Calculated properties

With HSE06 with spin-orbit coupling, we obtain for Na<sub>2</sub>Au<sub>3</sub>Bi<sub>5</sub> [Ibam, #72] a SOC-induced band gap narrowing (HSE06) of 0.00 eV.
Calculations on HgZn7Te8O32 [C2] with HSE06 with spin-orbit coupling yield a SOC-induced band gap narrowing (HSE06) of 0.06 eV.